Calculated properties

## β-Ga2O3, hydrogen-lithium pair (H_i–Li_Ga), charge 0, spin 1/2, on the Ga site with 4 O at a mean 1.84 Å, about C1 symmetry, nucleus: Ga with 4 O at 1.82 to 1.89 Å, 1.89 Å from the atom with the most spin
PBEsol on HSE06 geometries results
Voronoi spin population of the atom: -0.004 electrons

## α-quartz SiO2 (space group P3221, #154), sodium-gallium pair (Na_i–Ga_Si), charge +1, spin 1/2, about C1 symmetry, nucleus: Si with 4 O at 1.59 to 1.70 Å, 1.7 Å from the atom with the most spin
DD-PBE0 on HSE06 geometries results
remark: HSE06, which gave the structure, may spread the hole too far
Voronoi spin population of the atom: -0.009 electrons